LiHSO4 in No. 14 / r2SCAN+rVV10 / shear modulus of elasticity: 12.2 GPa / modulus of elasticity: 31.4 GPa / lateral contraction ratio ν: 0.29 / mass density: 2.28 g/cm3 / bulk modulus: 21.5 GPa / universal elastic anisotropy (AU): 4.4; vs experiment: density 2.123 g/cm³ (given as specific gravity)
Pd6In2Sb in No. 189 / r²SCAN / total DOS at the Fermi energy calculated with SOC: 0.35 per eV per atom
Zr8FeIr3 in No. 21 / r²SCAN / mean atomic volume: 20.1 Å^3/atom
BaZnAl in No. 187 / r²SCAN / interband imaginary permittivity ε″ at 0.5 eV: 19 / interband imaginary permittivity ε″ at 0.75 eV: 30 / interband imaginary permittivity ε″ at 1 eV: 34 / interband imaginary permittivity ε″ at 1.25 eV: 25 / interband imaginary permittivity ε″ at 1.5 eV: 16 / interband imaginary permittivity ε″ at 2 eV: 6.1
Rb6CrF12 in No. 2 / r²SCAN / E_f: -2.64 eV/atom
Y5Ga2Si2 in No. 64 / r²SCAN / reflectivity (450 nm): 43 % / reflectivity (550 nm): 46 % / reflectivity (633 nm): 49 % / reflectivity (650 nm): 48 %
IrAgZn6 in No. 25 / r²SCAN / absorption cross section per unit volume of a small sphere in water from 400 to 700 nm: 17 μm²/μm³ / absorption cross section per unit volume of a small sphere in water from 700 to 1350 nm: 4.1 μm²/μm³
Rb2H2Se in No. 15 / HSE / calculated minimum direct band gap: 4.27 eV / calculated fundamental gap including spin–orbit effects: 4.07 eV
Gd2VZnAs2O2 in No. 115 / r²SCAN / 5d-projected local density of states at the Fermi level per eV per gadolinium atom: 0.14 / 4f-projected local density of states at the Fermi level per eV per gadolinium atom: 0.024 / 3d-projected local density of states at the Fermi level per eV per vanadium atom: 1.29 / 3d-projected local density of states at the Fermi level per eV per zinc atom: 0.012 / 4s-projected local density of states at the Fermi level per eV per arsenic atom: 0.004 / 4p-projected local density of states at the Fermi level per eV per arsenic atom: 0.25
Ti2WPd in No. 123 / r²SCAN / n(Ti 3d) per atom summed over filled states: 2.8 / mean energy of the filled titanium 3d states measured from the Fermi level: -1.86 eV / n(W 5d) per atom summed over filled states: 5.3 / mean energy of the filled tungsten 5d states measured from the Fermi level: -1.72 eV / n(Pd 4d) per atom summed over filled states: 9.1 / mean energy of the filled palladium 4d states measured from the Fermi level: -4.20 eV
Rb3AuTe2 in No. 167 / r2SCAN+rVV10 / electron eff. mass (ab plane): 0.66 m₀ / electron effective mass along c: 0.19 m₀
Li2BaBr4 in No. 122 / r2SCAN+rVV10 shifted to the HSE06 gap / long-wavelength index of refraction: 1.76 / high-frequency relative permittivity: 3.09 / real part of the complex refractive index at 589 nm: 1.79 / optical anisotropy Δn in the long-wavelength limit: 0.004 / birefringence (λ = 589 nm): 0.005 / Abbe value: 36
Fe6IrPt5 in No. 71, 193Ir Mössbauer spectrum / r²SCAN / isomer shift at Ir nuclei with respect to a metallic Ir absorber: 0.25 mm/s
Ba2ZnSi2O7 in No. 15 / r²SCAN / average QTAIM atomic volume of Ba: 24.8 Å³ / average QTAIM atomic volume of Zn: 10.5 Å³ / average QTAIM atomic volume of Si: 2.9 Å³ / average QTAIM atomic volume of O: 16.1 Å³
PbCe2Br8 in No. 12 / r2SCAN+rVV10 / mean atomic volume: 32.3 Å^3/atom
Ti3Te in No. 82 / r²SCAN / 3d-projected local density of states at the Fermi level per eV per titanium atom: 0.84 / 5s-projected local density of states at the Fermi level per eV per tellurium atom: 0.009 / 5p-projected local density of states at the Fermi level per eV per tellurium atom: 0.042